Computed values

In the lab, TiO2 (rutile, P42/mnm) shows a mean surface energy of 2.2 J/m² (anhydrous surface). We ran GGA-PBEsol on a (100)-oriented rutile titanium dioxide surface [P4<sub>2</sub>/mnm] (9.2 Å film) and found that its surface energy is 0.81 J/m2.

When the (111) surface of L12 MgAg3 [Pm-3m] (4.7 Å film) is calculated with PET-OMat-S (machine-learned potential), the surface energy is 0.74 J/m2.

When a (10-10)-oriented As1 Ga6 P2 Sb3 surface [P31m] (12.5 Å film) is calculated with PET-MAD-S 1.6 (machine-learned potential), the surface energy is 0.46 J/m2.

When the (100) surface of SrBiO2Br [Cmcm] (11.7 Å film) is calculated with MACE-MPA-0 (machine-learned potential), the surface energy is 0.85 J/m2.

We ran PET-MAD-S 1.6 (machine-learned potential) on a (001)-oriented monazite-type strontium chromate surface (6.9 Å film) and found that its surface energy is 0.37 J/m2.

We ran GGA-PBE on the (110) surface of VTaC2 [P4/mmm] (6.5 Å film) and found that its surface energy is 1.38 J/m2.

When a (100)-oriented Ga1 Mg1 N1 surface [P4/nmm] (7.9 Å film) is calculated with PBEsol+D3(BJ) (remark: doubtful: it includes the strain energy of another functional's geometry), the surface energy is 1.97 J/m2.

When a (11-20)-oriented calcium hydride chloride surface [P6<sub>3</sub>/mmc] (7.7 Å film) is calculated with PW91 (remark: doubtful: it includes the strain energy of another functional's geometry), the surface energy is 0.55 J/m2.